DFT results

Cu2SiSeS2 (Imm2) was studied in r²SCAN, where its formation energy equals -0.49 eV per atom.

Sc2TaMoC4 (P6_3/mmc) was studied in r²SCAN, where its formation energy equals -0.64 eV per atom.

BiSbO3 (P4_1) was studied in GGA-PBEsol, where its formation energy equals -1.29 eV per atom.

Within r2SCAN+rVV10, NiTaTe5 (Cmcm) is found to have a formation energy of -0.33 eV per atom.

Within r2SCAN+rVV10, Ti8CO4 (P-4m2) is found to have a formation energy of -1.93 eV per atom.

KWO2N (Pmc2_1) was studied in r2SCAN+rVV10, where its formation energy equals -1.79 eV per atom.

Within r²SCAN, ordered LiCd0.5Zn0.5F3 (R-3) is found to have a formation energy of -2.74 eV per atom.

Within r2SCAN+rVV10, KMgHF2 (P-3m1) is found to have a formation energy of -2.53 eV per atom.

Within r²SCAN, MgMn3N (Pm-3m) is found to have a formation energy of -0.28 eV per atom.

Within rev-vdW-DF2, RbNbOI4 (C2) is found to have a formation energy of -1.22 eV per atom.

phosgenite (Pb2(CO3)Cl2) was studied in r2SCAN+rVV10, where its formation energy equals -1.52 eV per atom.

CsSbP2S6 (P2_1) was studied in r²SCAN, where its formation energy equals -0.60 eV per atom.